First-principles data

Q: What does optB88-vdW give for Pb substituting for Sb (site 2 of 2) in Sb4Se3Te3 (space group P-1) (1 in 12) (remark: doubtful: it includes the strain energy of another functional's geometry)?
A: The substitution energy E$_{sub}$ is -0.38 eV.

Task: estimate the AM05 result for lithium incorporated on the zinc sublattice in rhombohedral scandium zinc aluminum oxide ScZnAlO$_4$ (space group R3m) (under -3% of biaxial strain in the (0001) plane (on the ordered crystal's own axes), 1 in 4) (remark: doubtful: it includes the strain energy of another functional's geometry).
Answer: substitution energy E$_{sub}$ 0.77 eV

Task: estimate the DFT-PBE result for antimony incorporated on the arsenic sublattice in tetragonal In$_3$P$_2$As (space group I-4m2) (1 in 5) (remark: doubtful: it includes the strain energy of another functional's geometry).
Answer: substitution energy E$_{sub}$ 0.48 eV

Q: What does DFT-r2SCAN give for Ti substituting for Hf in HfZr3CN3 (space group Pmmm) (1 in 4) (remark: doubtful)?
A: The substitution energy E$_{sub}$ is 0.48 eV.

Q: What does PET-OMat-S (machine-learned potential) give for phosphorus incorporated on the selenium sublattice (next to 3 Hf) in trigonal hafnium tantalum selenide HfTaSe$_4$ (space group P-3m1) (1 in 16) (remark: doubtful: it includes the strain energy of another functional's geometry)?
A: The substitution energy E$_{sub}$ is 1.64 eV.

Task: estimate the PW91 result for In substituting for Si (site 1 of 2) in TaNbSi2C4 (space group P3m1) (1 in 8) (remark: doubtful: it includes the strain energy of another functional's geometry).
Answer: substitution energy E$_{sub}$ 1.80 eV

Q: What does DFT-r2SCAN give for gallium incorporated on the silicon sublattice (next to 2 Ge and 2 Si) in orthorhombic Si$_2$CGe (space group Pmm2) (1 in 16)?
A: The substitution energy E$_{sub}$ is 0.29 eV.

Q: What does DFT-r2SCAN give for oxygen incorporated on the carbon sublattice in rhombohedral Mo$_3$CP$_2$ (space group R32) (1 in 4)?
A: The substitution energy E$_{sub}$ is -1.26 eV.

Q: What does MACE-MPA-0 (machine-learned potential) give for Sb substituting for Si in MnP-type NiSi (space group Pnma) (1 in 16)?
A: The substitution energy E$_{sub}$ is 1.31 eV.

Q: What does DFT (LDA) give for bromine incorporated on the sulfur sublattice in hexagonal WMoS$_2$Se$_2$ (space group P-6m2) (1 in 8) (remark: doubtful: it includes the strain energy of another functional's geometry)?
A: The substitution energy E$_{sub}$ is 1.72 eV.

Task: estimate the PET-MAD-S 1.6 (machine-learned potential) result for silicon incorporated on the aluminum sublattice (next to 1 Bi and 3 Sb) in orthorhombic Al$_3$GaSb$_3$Bi (space group Pmm2) (1 in 12).
Answer: substitution energy E$_{sub}$ 0.98 eV

Q: What does PET-OMat-S (machine-learned potential) give for silver incorporated on the strontium sublattice in cubic strontium fluoride (1 in 8)?
A: The substitution energy E$_{sub}$ is 8.87 eV.

Q: What does DFT-PBE give for antimony incorporated on the silicon sublattice in trigonal tantalum disilicide (TaSi$_2$) (space group P3$_1$12) (1 in 18) (remark: doubtful: it includes the strain energy of another functional's geometry)?
A: The substitution energy E$_{sub}$ is 2.06 eV.

Q: What does DFT-r2SCAN give for indium incorporated on the lanthanum sublattice in monoclinic lanthanum lutetium fluoride LaLuF$_6$ (space group P2/m) (1 in 4) (remark: doubtful)?
A: The substitution energy E$_{sub}$ is 6.20 eV.

Task: estimate the SevenNet-l3i5 (machine-learned potential) result for Co substituting for Pd in Pd (space group Fm-3m) (1 in 27).
Answer: substitution energy E$_{sub}$ 0.10 eV

Q: What does PBE+D3(BJ) give for iodine incorporated on the tellurium sublattice in orthorhombic W$_3$MoSe$_6$Te$_2$ (space group Pmm2) (1 in 4)?
A: The substitution energy E$_{sub}$ is 0.72 eV.